Computed values

Calculations on the band of the Si-C stretch of CH3 bonded to Si (mixed with the wag of SiH2 bonded to C and Ge; one mode per cell) at the reacting site after the step SiH3CH3(g) → SiH2CH3* + H* (at two bonded surface atoms (bare Ge and bare Ge)) on H/Ge(110) (H-capped everywhere but the reacting site) (1.4 nm² cell) with rev-vdW-DF2 (remark: the product may have lower forms) yield a band position (harmonic approximation) of 684 cm^-1.